When a film of hexagonal GaN(11-20) on orthorhombic TiP2S6(100) is calculated with r²SCAN+rVV10 with HSE06 band edges, the valence band discontinuity ΔE_v (positive if higher in the film) is 0.22 eV and the conduction band discontinuity ΔE_c (positive if higher in the film) is 1.09 eV.

When a film of rhombohedral CaCN2(01-12) on TiO2(110) [P42/mnm] is calculated with r²SCAN+rVV10 with HSE06 band edges, the valence band discontinuity ΔE_v (positive if higher in the film) is 1.77 eV and the conduction band discontinuity ΔE_c (positive if higher in the film) is 3.25 eV.

When a film of tetragonal K2HgO2(001) on rhombohedral CaCN2(01-12) is calculated with r²SCAN+rVV10 with HSE06 band edges, the valence band discontinuity ΔE_v (positive if higher in the film) is 0.40 eV and the conduction band discontinuity ΔE_c (positive if higher in the film) is -1.17 eV.

When a film of orthorhombic LaAsTe(001) on mullite-type Bi2Al4O9(001) is calculated with r²SCAN+rVV10 with HSE06 band edges, the valence band discontinuity ΔE_v (positive if higher in the film) is 2.26 eV and the conduction band discontinuity ΔE_c (positive if higher in the film) is -1.14 eV.

When Pm-3m CsCl(110) on R-3 MgTiO3(10-14) is calculated with r²SCAN+rVV10 with HSE06 band edges, the valence band discontinuity ΔE_v (positive if higher in the film) is 0.17 eV and the conduction band discontinuity ΔE_c (positive if higher in the film) is 1.49 eV.

When a film of tetragonal Zr3GeO8(001) on trigonal Ge2As2Te5(0001) is calculated with r²SCAN+rVV10 with HSE06 band edges, the valence band discontinuity ΔE_v (positive if higher in the film) is -3.87 eV and the conduction band discontinuity ΔE_c (positive if higher in the film) is 1.39 eV.

We ran r²SCAN+rVV10 with dielectric-dependent hybrid r²SCAN band edges on F-43m SiC(110) on F-43m GaN(110) and found that its valence band discontinuity ΔE_v (positive if higher in the film) is 0.81 eV. Experimentally, the interface of GaN with SiC has a valence band offset of 0.48 eV (in size, (0001) face, type II, capacitance-voltage).

When a film of orthorhombic Ca2Sn(001) on tetragonal SrHCl(001) is calculated with r²SCAN+rVV10 with HSE06 band edges, the valence band discontinuity ΔE_v (positive if higher in the film) is 4.43 eV and the conduction band discontinuity ΔE_c (positive if higher in the film) is -0.24 eV.

We ran HSE06 on a film of cubic ZnSe(110) on tetragonal AlInAs2(112) [zincblende (110)], coincidence cell 2 (remark: not checked against measurements) and found that its valence band discontinuity ΔE_v (positive if higher in the film) is -0.86 eV and its conduction band discontinuity ΔE_c (positive if higher in the film) is 0.07 eV.

When a film of chalcopyrite AgGaTe2(110) on chalcopyrite CuInTe2(110) is calculated with r²SCAN+rVV10 with dielectric-dependent hybrid r²SCAN band edges (remark: not checked against measurements), the valence band discontinuity ΔE_v (positive if higher in the film) is -0.25 eV and the conduction band discontinuity ΔE_c (positive if higher in the film) is 0.12 eV.

We ran r²SCAN+rVV10 with HSE06 band edges on a film of spinel MgIn2S4(100) on hexagonal GaN(11-20) and found that its valence band discontinuity ΔE_v (positive if higher in the film) is -1.05 eV and its conduction band discontinuity ΔE_c (positive if higher in the film) is -1.52 eV.

When a film of hexagonal InN(11-20) on tetragonal SrHBr(001) is calculated with r²SCAN+rVV10 with HSE06 band edges, the valence band discontinuity ΔE_v (positive if higher in the film) is 0.63 eV and the conduction band discontinuity ΔE_c (positive if higher in the film) is -3.46 eV.

When F-43m InAs(110) on P63/mmc SrIn2P2(10-10) is calculated with r²SCAN+rVV10 with HSE06 band edges, the valence band discontinuity ΔE_v (positive if higher in the film) is -0.96 eV and the conduction band discontinuity ΔE_c (positive if higher in the film) is -1.67 eV.

When I-43d Bi4Si3O12(110) on Cmcm BaPdS2(010) is calculated with r²SCAN+rVV10 with HSE06 band edges, the valence band discontinuity ΔE_v (positive if higher in the film) is -2.41 eV.

We ran r²SCAN+rVV10 with HSE06 band edges on a film of tetragonal BaSe3(100) on rhombohedral Al4C3(0001) and found that its valence band discontinuity ΔE_v (positive if higher in the film) is -1.01 eV and its conduction band discontinuity ΔE_c (positive if higher in the film) is -1.30 eV.

When P-3m1 SrZn2As2(0001) on P63/mmc InSe(0001) is calculated with r²SCAN+rVV10 with HSE06 band edges, the valence band discontinuity ΔE_v (positive if higher in the film) is 1.28 eV and the conduction band discontinuity ΔE_c (positive if higher in the film) is 1.24 eV.